Computed values

the electron-induced fragmentation of a free Fe(O$_{2}$CH)$_{2}$ molecule into Fe(O$_{2}$CH) + O$_{2}$CH⁺ + 2e⁻ with the ion in a rearranged structure was studied in CCSD(T)//ωB97X-D3(BJ) (remark: not checked against measurements; a ground state's spin is unsure), where its thermochemical threshold energy at 0 K equals 12.59 eV. Mg on Ga's site next to a vacancy of P in zinc-blende GaP [F-43m] (charge +1, spin 1/2, about C3v symmetry, nucleus: P with 4 Ga at 2.36 Å, 5.77 Å from the atom with the most spin, mean of 6 alike) was studied in PBEsol on HSE06 geometries (remark: this charge is never the stable one), where its net spin on the atom (in its Voronoi cell) equals 0.005 electrons. The reaction Hf(NMe2)3* + F* + Ga(NMe2)3(g) → Hf(NMe2)4* + GaF(NMe2)2(g) at a top Hf atom (originally bonded to 6 F) on amorphous HfOF$_{2}$ model (1.39 nm² supercell) was studied in HSE06-D3(BJ)//r2SCAN+rVV10 (remark: not checked against measurements; one site of one small amorphous model), where its reaction energy of the ligand's uptake equals 0.81 eV. The ($\mathrm{C_{O}}$ + $\mathrm{La_{Hf}}$) complex in baddeleyite-type HfO$_{2}$ (charge 0, spin 1/2, on the O site with 4 Hf at a mean 2.20 Å, about C1 symmetry, nucleus: O with 4 Hf at 2.12 to 2.35 Å, 2.6 Å from the atom with the most spin) was studied in DD-PBE0 on HSE06 geometries, where its isotropic ¹⁷O hyperfine coupling a equals -12.5 MHz, its axial ¹⁷O hyperfine coupling b (A∥ = a + 2b) equals -4.52 MHz, its quadrupole coupling eQVzz/h of ¹⁷O equals -1.40 MHz and its net spin on the atom (in its Voronoi cell) equals 0.028 electrons.